DFT results

Q: What does r2SCAN give for H trapped at a vacancy of Si in Ti5Si3 (P63/mcm) (H next to 3 Ti)?
A: The shortest hydrogen-titanium distance is 1.91 Å and the off-centre distance of hydrogen from the closest ideal silicon site (vacated) is 1.26 Å.